compound & space group & system & theory & remark & result & experimental value \\
\hline
γ-tungsten trioxide & - & uniaxially strained by +1% along [010] & DFT (PBEsol) & - & electron effective mass 0.35 m_e & unstrained WO3 (P21/c): electron mass = 0.9 m_e (298 K, approximate value) \\
Cs3MnNi2F9 & P63/mmc & - & r2SCAN meta-GGA & - & theoretical gap between occupied and unoccupied bands at the sampled k-points (may overestimate the band gap, reported as 0 below 0.1 eV) 3.02 eV & - \\
nickel monoaluminide (NiAl) & P213 & - & r2SCAN meta-GGA & - & heat of formation -0.64 eV/atom & NiAl (Pm-3m): formation enthalpy = -118 kJ/mol, or -0.611 eV/atom \\
ordered Sn0.5Si0.5C & P3m1 & - & MACE-MPA-0 (machine-learned potential) & - & stiffness matrix element C44 66.27 GPa; Poisson's ratio from the Hill-averaged bulk and shear moduli 0.280; hardness (Vickers, empirical estimate) 12.60 GPa; vL (polycrystal) 7.194 km s⁻¹; aggregate shear-wave velocity VS 3.980 km s⁻¹; θD^el 555.0 K & - \\
rutile hafnium oxide & - & -3% [100] uniaxial strain, lateral dimensions fixed & CHGNet 0.3.0 (machine-learned potential) & - & E_strained − E_unstrained 9.316 meV atom⁻¹; uniaxial tensile stress (negative in compression) -7.989 GPa & - \\
AlB3As4 & P-43m & - & DFT (PBEsol) & - & wavenumber of the lowest-lying optical phonon at the Brillouin zone centre (negative if imaginary) 138.7 1/cm & - \\
CaPbTi2O6 & Pmm2 & at the lattice parameters of SrPbTi2O6 & DFT (PBE) & doubtful & electron effective mass 1.00 m_e & - \\
hexagonal close-packed cesium & - & - & DFT (PBEsol) & - & theoretical Eg 0.00 eV & Cs (bcc, Im-3m): band gap = 0 eV (a metal, no gap) \\
Ru2Co4NiPt & P2/m & biaxially strained by +1.5% in the (010) plane & DFT (PBE) & - & average volume per atom 12.7 A^3/atom & - \\
W2MoSi6 & C2/m & - & DFT (PBEsol) & - & heat of formation -0.44 eV/atom & - \\
In2GaAlN4 & Aem2 & - & GFN1-xTB (tight binding) & - & energy relative to the I-4 ordering 8.082 meV atom⁻¹ & - \\
SrCaNCl & R3m & - & DFT (PBE) & - & unit cell dimension a 3.783 Å; cell length c 20.66 Å; volumetric mass density 3.446 g/cm³; average nearest-neighbor distance 2.644 Å; min. N–1NN distance 2.495 Å; longest N–neighbour distance in the first coordination sphere 2.582 Å & - \\